Calculated properties

α-cristobalite SiO₂(101) with a single-silanol density of 4.9 nm⁻², band of the Si-O stretch of OH bonded to Si (mixed with the bend of OH bonded to Si; motion of the slab's own bonds; 5 modes per cell) at the reacting site before the step O-H* + Ir(EtCp)(cod) → O-Ir(cod)* + EtCpH (cod = 1,5-cyclooctadiene), computational cell 1.6 nm² in area / rev-vdW-DF2 / mean length of the stretching bonds: 1.644 Å